formula	space group	case	functional	volume [Å³ per atom]
cubic LiNaSe	F-43m	-2.25% biaxial strain in the (001) plane	PBE	22